Compound	System	Method	Remark	Result
hexagonal SiC (4H, P6₃mc) with 1.3×10²¹ P atoms/cm³ occupying 2.78% of the C positions	ordered neutral h-site dopants, 4 Si neighbors, undoped-host lattice (r2SCAN), site sym. 3m, w/o SOC	LAK on r2SCAN geometries	not checked against measurements; another form is close in energy, and other methods may prefer it	electron–dopant scattering potential (rms matrix element × cell volume) for states 0.79 Å⁻¹ apart and 0.40 eV from the band edge 56 eV Å³
SnO2 (P42/mnm) with F on 1.56% of the O sites (8.6×10²⁰ cm⁻³)	periodic array of neutral dopants, at the undoped r2SCAN lattice, no spin-orbit coupling	TASK on r2SCAN geometries	not checked against measurements	electron–dopant scattering potential (rms matrix element × cell volume) for states 0.66 Å⁻¹ apart and 1.28 eV from the band edge 55 eV Å³
SiC (polytype 4H, P63mc) with 3.8×10²⁰ cm⁻³ of Ge impurities at 0.781% occupancy of the C sublattice	dopants: neutral and periodic, site: quasi-cubic, neighbors: 4 Si, lattice: undoped r2SCAN, site symmetry: 3m, SOC: off	LAK on r2SCAN geometries	not checked against measurements; another form is close in energy, and other methods may prefer it	electron–dopant scattering potential (rms matrix element × cell volume) for states 1.18 Å⁻¹ apart and 0.00 eV from the band edge 21 eV Å³
Si3Ge (P-4m2) with As on 12.5% of the Ge sites (1.5×10²¹ cm⁻³)	ordered alloy, periodic array of neutral dopants, at the undoped r2SCAN lattice, no spin-orbit coupling	LAK on r2SCAN geometries	not checked against measurements	electron–dopant scattering potential (rms matrix element × cell volume) for states 1.14 Å⁻¹ apart and 0.20 eV from the band edge 63 eV Å³
InP:Bi (F-43m, N_Bi = 6.1×10²⁰ cm⁻³, 3.12% of P sites)	periodic doping, neutral charge state, lattice vectors held at pristine r2SCAN+rVV10 values, SOC off	HSE06 on r2SCAN geometries	not checked against measurements	electron–dopant scattering potential (rms matrix element × cell volume) for states 0.93 Å⁻¹ apart and 0.90 eV from the band edge 60 eV Å³
SiGe:Sn (F-43m, N_Sn = 3.7×10²⁰ cm⁻³, 1.56% of Si sites)	non-SOC calculation, ordered alloy host at its undoped r2SCAN lattice constants, periodic neutral impurity array	LAK on r2SCAN geometries	not checked against measurements	electron–dopant scattering potential (rms matrix element × cell volume) for states 0.57 Å⁻¹ apart and 0.04 eV from the band edge 21 eV Å³
SiGe:Bi (F-43m, N_Bi = 3.7×10²⁰ cm⁻³, 1.56% of Si sites)	non-SOC calculation, ordered alloy host at its undoped r2SCAN lattice constants, periodic neutral impurity array	LAK on r2SCAN geometries	not checked against measurements	electron–dopant scattering potential (rms matrix element × cell volume) for states 0.57 Å⁻¹ apart and 0.04 eV from the band edge 62 eV Å³
In2O3 (Ia-3) with Al on 3.12% of the In sites (9.5×10²⁰ cm⁻³)	periodic array of neutral dopants, site beside 6 O, at the undoped r2SCAN lattice, site symmetry -3, no spin-orbit coupling	HSE06 on r2SCAN geometries	not checked against measurements; another form is close in energy, and other methods may prefer it	electron–dopant scattering potential (rms matrix element × cell volume) for states 0.62 Å⁻¹ apart and 1.21 eV from the band edge 25 eV Å³
crystalline silicon (Fd-3m) with 3.9×10²⁰ cm⁻³ of germanium impurities occupying 0.781% of the lattice sites	periodic dopants in the neutral charge state, lattice vectors of the r2SCAN-relaxed undoped host, spin-orbit effects omitted	DFT-r2SCAN	not checked against measurements	electron–dopant scattering potential (rms matrix element × cell volume) for states 0.58 Å⁻¹ apart and 0.04 eV from the band edge 12 eV Å³
ZnO (space group P63mc) doped with 1.2×10²¹ cm⁻³ Sr (2.78% of the Zn sublattice)	periodic dopants in the neutral charge state, lattice vectors of the r2SCAN-relaxed undoped host, spin-orbit effects omitted	LAK on r2SCAN geometries	not checked against measurements	electron–dopant scattering potential (rms matrix element × cell volume) for states 0.60 Å⁻¹ apart and 1.05 eV from the band edge 56 eV Å³
heavily doped InGaZnO4 (R3m) in which 3.1×10²¹ lanthanum atoms per cm³ replace 25% of the zinc atoms	crystal with separate Ga and Zn layers, neutral dopants in a periodic supercell, undoped r2SCAN lattice parameters, without SOC	DFT-r2SCAN	not checked against measurements	electron–dopant scattering potential (rms matrix element × cell volume) for states 1.12 Å⁻¹ apart and 2.69 eV from the band edge 48 eV Å³
bulk SiGe (F-43m) in which P substitutes for 6.25% of the Ge (N_P = 1.5×10²¹ cm⁻³)	non-SOC calculation, ordered alloy host at its undoped r2SCAN lattice constants, periodic neutral impurity array	LAK on r2SCAN geometries	not checked against measurements	electron–dopant scattering potential (rms matrix element × cell volume) for states 1.13 Å⁻¹ apart and 0.07 eV from the band edge 15 eV Å³
SiC (polytype 4H, P63mc) with 3.8×10²⁰ cm⁻³ of Sn impurities at 0.781% occupancy of the C sublattice	ordered neutral h-site dopants, 4 Si neighbors, undoped-host lattice (r2SCAN), site sym. 3m, w/o SOC	DFT-r2SCAN	not checked against measurements; another form is close in energy, and other methods may prefer it	electron–dopant scattering potential (rms matrix element × cell volume) for states 1.18 Å⁻¹ apart and 0.00 eV from the band edge 99 eV Å³
Sb-substituted 3C-SiC (F-43m, 1.56% of the C sublattice, dopant concentration 7.6×10²⁰ cm⁻³)	periodic dopants in the neutral charge state, lattice vectors of the r2SCAN-relaxed undoped host, spin-orbit effects omitted	LAK on r2SCAN geometries	not checked against measurements	electron–dopant scattering potential (rms matrix element × cell volume) for states 1.44 Å⁻¹ apart and 0.00 eV from the band edge 170 eV Å³
3C-SiC (F-43m) with Bi on 3.12% of the C sites (1.5×10²¹ cm⁻³)	periodic array of neutral dopants, at the undoped r2SCAN lattice, no spin-orbit coupling	LAK on r2SCAN geometries	not checked against measurements	electron–dopant scattering potential (rms matrix element × cell volume) for states 1.44 Å⁻¹ apart and 0.00 eV from the band edge 200 eV Å³
crystalline germanium (Fd-3m) with 2.0×10²⁰ cm⁻³ of tin impurities occupying 0.463% of the lattice sites	neutral dopants in a periodic supercell, undoped r2SCAN lattice parameters, without SOC, CBM taken at L	LAK on r2SCAN geometries	not checked against measurements	electron–dopant scattering potential (rms matrix element × cell volume) for states 1.11 Å⁻¹ apart and 0.03 eV from the band edge 35 eV Å³
GaN (space group P63mc) doped with 1.2×10²¹ cm⁻³ Se (2.78% of the N sublattice)	periodic dopants in the neutral charge state, lattice vectors of the r2SCAN-relaxed undoped host, spin-orbit effects omitted	LAK on r2SCAN geometries	not checked against measurements	electron–dopant scattering potential (rms matrix element × cell volume) for states 0.61 Å⁻¹ apart and 1.21 eV from the band edge 57 eV Å³
ZnO (space group P63mc) doped with 2.6×10²¹ cm⁻³ Sc (6.25% of the Zn sublattice)	periodic dopants in the neutral charge state, lattice vectors of the r2SCAN-relaxed undoped host, spin-orbit effects omitted	DFT-r2SCAN	not checked against measurements	electron–dopant scattering potential (rms matrix element × cell volume) for states 0.60 Å⁻¹ apart and 1.05 eV from the band edge 17 eV Å³
rhombohedral (R3m) InGaZnO4 in which 6.25% of the Ga is replaced by Ta ([Ta] = 7.7×10²⁰ cm⁻³)	crystal with separate Ga and Zn layers, neutral dopants in a periodic supercell, undoped r2SCAN lattice parameters, without SOC	LAK on r2SCAN geometries	not checked against measurements	electron–dopant scattering potential (rms matrix element × cell volume) for states 0.60 Å⁻¹ apart and 1.09 eV from the band edge 25 eV Å³
tetragonal SnO2 (P42/mnm) doped with 8.6×10²⁰ cm⁻³ W (3.12% of the Sn sites)	periodic dopants in the neutral charge state, lattice vectors of the r2SCAN-relaxed undoped host, spin-orbit effects omitted	DFT-r2SCAN	not checked against measurements	electron–dopant scattering potential (rms matrix element × cell volume) for states 0.66 Å⁻¹ apart and 1.28 eV from the band edge 41 eV Å³
SiGe (F-43m) with P on 3.12% of the Si sites (7.3×10²⁰ cm⁻³)	ordered alloy, periodic array of neutral dopants, at the undoped r2SCAN lattice, no spin-orbit coupling	LAK on r2SCAN geometries	not checked against measurements	electron–dopant scattering potential (rms matrix element × cell volume) for states 0.57 Å⁻¹ apart and 0.04 eV from the band edge 10 eV Å³
Si (Fd-3m) with Sb on 3.12% of the Si sites (1.5×10²¹ cm⁻³)	periodic array of neutral dopants, at the undoped r2SCAN lattice, no spin-orbit coupling	LAK on r2SCAN geometries	not checked against measurements	electron–dopant scattering potential (rms matrix element × cell volume) for states 1.15 Å⁻¹ apart and 0.13 eV from the band edge 35 eV Å³
SnO2 (P42/mnm) with Zr on 2.08% of the Sn sites (5.7×10²⁰ cm⁻³)	periodic array of neutral dopants, at the undoped r2SCAN lattice, no spin-orbit coupling	TASK on r2SCAN geometries	not checked against measurements	electron–dopant scattering potential (rms matrix element × cell volume) for states 0.57 Å⁻¹ apart and 1.07 eV from the band edge 66 eV Å³
β-Ga2O3 (C2/m) with substitutional S_O at a concentration of 1.6×10²¹ cm⁻³ (2.78% of O sites)	periodic array of neutral dopants, site beside 3 Ga (1 of them tetrahedral), at the undoped r2SCAN lattice, no spin-orbit coupling	LAK on r2SCAN geometries	not checked against measurements	electron–dopant scattering potential (rms matrix element × cell volume) for states 0.67 Å⁻¹ apart and 1.21 eV from the band edge 17 eV Å³